First-principles data

HISS predicts that TaCo2Ni (I-4m2) (+1.5% shear strain between [100] and [001]) has a magnetic moment per atom of 0.7 μB per atom.